DFT results

(010)-oriented TiVO$_4$ surface (space group Imm2, orthorhombic), t$_{film}$ = 7.5 Å | DFT (PBEsol) | total magnetic moment per atom 0.1 μB per atom
Mn$_3$Pt$_4$Ni$_4$ (space group Immm, orthorhombic) | DFT (r2SCAN) | total magnetic moment per atom 1.4 μB per atom
(001)-oriented Sr$_2$CuP$_2$O$_8$ surface (space group C2/m, monoclinic), t$_{film}$ = 6.3 Å | DFT (PBEsol) (remark: not the ground state) | total magnetic moment per atom 0.1 μB per atom
(110)-oriented Fe$_6$Co surface (space group I4/mmm, tetragonal), t$_{film}$ = 9.9 Å | DFT (PBEsol) | total magnetic moment per atom 2.3 μB per atom
(100)-oriented BaEu$_2$NiO$_5$ surface (space group Immm, orthorhombic), t$_{film}$ = 7.5 Å | DFT (r2SCAN) | total magnetic moment per atom 1.6 μB per atom
(010)-oriented MnFe$_4$PtNi$_2$ surface (space group Cm, monoclinic), t$_{film}$ = 4.1 Å | DFT (LDA) | total magnetic moment per atom 2.1 μB per atom
(11-20)-oriented LiCeCu$_2$P$_2$ surface (space group P-3m1, trigonal), t$_{film}$ = 4.0 Å | hybrid DFT (HSE06) | total magnetic moment per atom 0.2 μB per atom
(100)-oriented Hf$_2$WTiO$_8$ surface (space group Imm2, orthorhombic), t$_{film}$ = 10.0 Å | DFT (r2SCAN) (remark: doubtful) | total magnetic moment per atom 0.2 μB per atom
(11-20)-oriented KMnSbI$_6$ surface (space group P312, trigonal), t$_{film}$ = 3.8 Å | DFT (r2SCAN) | total magnetic moment per atom 0.6 μB per atom
MnCoRh$_2$Al$_4$ (space group I4mm, tetragonal) | SOGGA | total magnetic moment per atom 0.2 μB per atom
(101)-oriented Mn$_2$AgAl$_3$ surface (space group P4/mmm, tetragonal), t$_{film}$ = 10.7 Å | DFT (LDA) | total magnetic moment per atom 1.0 μB per atom
Fe3SnGe (space group R-3m), (10-11) surface, 8.5 Å film | DFT (r2SCAN) | total magnetic moment per atom 1.5 μB per atom
Ni4ZnO5, (001) film, about 7 Å thick ({110} on the underlying cubic axes) | DFT (PBEsol) (remark: not the ground state) | total magnetic moment per atom 0.5 μB per atom
PuOCl (space group P4/nmm, tetragonal) | optB86b-vdW+U | total magnetic moment per atom 1.7 μB per atom
LaCo$_2$ (space group P6/mmm, hexagonal) | AM05 | total magnetic moment per atom 0.4 μB per atom
(100)-oriented BaFe$_2$Se$_4$ surface (space group I4/m, tetragonal), t$_{film}$ = 11.5 Å | DFT (r2SCAN) | total magnetic moment per atom 0.9 μB per atom
UAu2 (space group P6/mmm), (10-10) surface, 4.1 Å film | GAM (remark: not the ground state) | total magnetic moment per atom 1.4 μB per atom
La3GeN, (100) film, about 10 Å thick (on the ordered crystal's own axes), with Gd for the outermost La | DFT (PBEsol) | total magnetic moment per atom 1.0 μB per atom
Co$_3$Si, (100)-oriented film, ~8 Å thick | DFT (r2SCAN) | total magnetic moment per atom 1.2 μB per atom
(0001)-oriented Ta$_2$NbCo$_9$ surface (space group R-3m, rhombohedral), t$_{film}$ = 6.2 Å | DFT (r2SCAN) | total magnetic moment per atom 0.7 μB per atom
MgSc$_2$Mn (space group P4/mmm, tetragonal) | LDA+SOC | total magnetic moment per atom 0.2 μB per atom
ZnMoF6 (space group R-3), (11-20) surface, 7.8 Å film | HSE12s | total magnetic moment per atom 0.2 μB per atom
KMnSb (space group P4/nmm), (100) surface, 11.4 Å film | SCAN+rVV10 (remark: not the ground state) | total magnetic moment per atom 1.6 μB per atom
monoclinic ULi₂Te₃ (space group C2/m) | hybrid DFT (HSE06) | total magnetic moment per atom 0.3 μB per atom
(11-20)-oriented rhombohedral LaNiO$_3$ surface, t$_{film}$ = 5.4 Å | AM05 | total magnetic moment per atom 0.2 μB per atom
CoPd2 (space group Immm) | OFR2 | total magnetic moment per atom 0.9 μB per atom
DyCuAl (space group P-62m, hexagonal) | TM | total magnetic moment per atom 1.7 μB per atom; vs observed: saturation moment per atom 2.89 μB (Fe2P type, printed per rare-earth atom)
VCrMnGe (space group F-43m), (110) surface, 6.1 Å film | r2SCAN+rVV10 (remark: doubtful) | total magnetic moment per atom 1.0 μB per atom
Ni$_7$Cu$_2$ (space group P-31m, trigonal) | DFT (LDA) | total magnetic moment per atom 0.4 μB per atom
PtNi$_3$ (space group C2/m, monoclinic) | hybrid DFT (HSE06) | total magnetic moment per atom 0.8 μB per atom; vs observed: Ni0.75Pt0.25 (alloy): saturation moment per atom 0.44 μB
Y3IrO7 (space group Cmcm) | DFT (r2SCAN) | total magnetic moment per atom 0.2 μB per atom
CaMnF6 (space group C2/m), (100) surface, 11.7 Å film | vdW-DF-cx | total magnetic moment per atom 0.4 μB per atom